| Crystal | Space group | Case | Theory | Remark | Result |
|---|---|---|---|---|---|
| zinc-blende boron nitride | - | strained +2.25% in shear between [110] and [001] | non-SCC DFTB (tight binding) | - | lowest optical-branch frequency at the BZ center (negative for an imaginary mode) 820.9 1/cm |
| Mg2InSbO6 | R3 | - | PET-OMat-S (machine-learned potential) | - | lowest optical-branch frequency at the BZ center (negative for an imaginary mode) 156.7 1/cm |
| Pd6GeSi2 | P-62m | - | PBEsol | - | lowest optical-branch frequency at the BZ center (negative for an imaginary mode) 40.50 1/cm; phonon contribution to the basal-plane electrical resistivity at 300 K 27.02 uOhm cm; c-axis electron-phonon resistivity at 300 K 17.17 uOhm cm; dimensionless electron–phonon coupling λel-ph 0.361; 300 K electron mean free path 8.463 nm |
| NiSi2P3 | Imm2 | uniaxial strain ∥ [100]: +3%, transverse dimensions constant | MACE-MPA-0 (machine-learned potential) | - | lowest optical-branch frequency at the BZ center (negative for an imaginary mode) 103.6 1/cm |
| CaBO3 | P1 | - | r²SCAN | - | lowest optical-branch frequency at the BZ center (negative for an imaginary mode) 99.26 1/cm; relative permittivity εr (electronic contribution, averaged over directions) 2.777; orientationally averaged refractive index in the long-wavelength limit 1.666 |
| vanadium disilicide | Fddd | -1.5% (100) biaxial strain | r²SCAN | - | lowest optical-branch frequency at the BZ center (negative for an imaginary mode) 207.4 1/cm |
| Mg6TiO8 | Fm-3m | uniaxial strain ε = -1.5% along [001] | rigid-ion Morse (force field) | - | lowest optical-branch frequency at the BZ center (negative for an imaginary mode) 156.8 1/cm |
| TiNi2 | Cmcm | - | MEAM (force field) | doubtful: it relaxed to a cell whose proportions differ from the given one's by over 8% | lowest optical-branch frequency at the BZ center (negative for an imaginary mode) 128.1 1/cm |